DFT results

Ca<sub>2</sub>ZrMnO<sub>6</sub> (Fm-3m), on the lattice of Sr2ZrMnO6 by PET-OMat-S (machine-learned potential) -> lowest optical phonon frequency at Γ (imaginary shown as negative) -189.2 cm-1
Ti<sub>3</sub>RhAl<sub>3</sub>Sn<sub>2</sub> (P-62m) by r2SCAN+D3(BJ) -> formation energy -0.42 eV per atom
FrRuCl<sub>2</sub>F<sub>4</sub> (P-1) by HSE12 (remark: not the ground state; doubtful) -> electron band mass 2.83 m_e
CoPdP (P4/nmm) by N12 -> volume 12.0 A^3/atom